Simulation summary

Compound	Space group	Case	Theory	Remark	Result
ZrNi2Si2	I4/mmm	arsenic replacing nickel, 1 out of 10	PET-OMat-S (machine-learned potential)	-	substitution energy 2.67 eV
Ta3Au2	I4/mmm	(001) surface plane, 22.8 Å thick film	HSE03	-	density of states within about 0.2 eV of the Fermi level 0.617 states/eV per atom
In3GaAl3N7	Cm	-	r²SCAN	-	mean electron effective mass 0.18 electron masses
PtAg3Cu4	Pmm2	palladium replacing copper (site 1 of 4), 6.25% Pd-doped	optB88-vdW	-	density of states within about 0.4 eV of the Fermi level 0.287 states/eV per atom
InB4N4P	R3m	-	AM05	-	density of states within about 0.4 eV of the Fermi level 0.141 states/eV per atom
Rh4Ni	I4/m	neutral missing rhodium atom, supercell of 30 atoms, under rhodium-rich conditions	HSE	doubtful: it includes the strain energy of another functional's geometry	formation energy 1.87 eV
NdPdPb2	Cmcm	-	MS0	doubtful: it includes the strain energy of another functional's geometry	formation energy -0.57 eV per atom
Y6PtIn2	P-62m	zirconium replacing yttrium (14-fold site), 1 out of 18	HSE	-	density of states within about 0.4 eV of the Fermi level 0.953 states/eV per atom
Ti2Ni3	Cmcm	-	LDA	-	density of states within about 0.4 eV of the Fermi level 0.844 states/eV per atom
MnSeF	P3m1	2D sheet, 2-layer-thick film	rVV10	-	cleavage energy 0.35 J/m²
TaNiAl2	P4/mmm	(110) surface, 8.0 Å film	GGA-PBEsol	-	density of states within about 0.2 eV of the Fermi level 0.508 states/eV per atom
CaAu2SiS4	I222	-	r²SCAN	-	onset of strong absorption (10 per μm) 3.185 eV; reflectance at 589 nm 21.25 %; refractive index at 589 nm 2.711; extinction coefficient at 589 nm 0.003; refractive index at 193 nm 2.221; extinction coefficient at 193 nm 1.596
Pd2ZnIn	Fm-3m	(110) surface plane, 11.1 Å thick film	r2SCAN+D3(BJ)	-	work function 4.60 eV
SrTa4O11	P6322	antimony replacing tantalum (site 1 of 2), 1 out of 8	r2SCAN+rVV10	-	theoretical widest gap near the Fermi level 4.150 eV; theoretical gap between filled and empty levels 4.150 eV
IrRhZnGa	F-43m	-	HSE	-	theoretical band gap 0.00 eV
SnPtO4	Cmmm	(100) surface plane, 6.5 Å thick film	r²SCAN	-	mean distance to the nearest neighbour 1.969 Å; distance between the film's outermost nuclei 5.856 Å; shortest distance between two atoms 1.933 Å
Ca3Zn2As4	C2/m	(010) surface plane, 6.2 Å thick film	HSE	-	ionization potential 3.49 eV
PdAu3In2	C2/m	-	PET-MAD-S 1.6 (machine-learned potential)	-	formation energy -0.23 eV per atom
SrNi6P2	P4/mmm	neutral native nickel interstitial, 36-atom simulation cell	r²SCAN	-	largest shift of a host atom 0.255 Å
MoVTe4	Cm	2D sheet, 1-layer	r²SCAN	doubtful	density of states within about 0.2 eV of the Fermi level 0.413 states/eV per atom
CdZn3S2Te2	P3m1	Sb substituting for Te (site 1 of 2), 1 in 8	PET-OMat-S (machine-learned potential)	-	substitution energy 1.40 eV
WTa2Nb4	C2/m	-	GGA-PBEsol	-	volume 17.2 Å³ per atom
Zr4SnS8	R-3m	tantalum replacing zirconium (site 1 of 2), 1 out of 8	rev-vdW-DF2	-	density of states within about 0.4 eV of the Fermi level 0.418 states/eV per atom
CN	Pnnm	(010) surface plane, 7.9 Å thick film	HSEsol	-	theoretical band gap 0.00 eV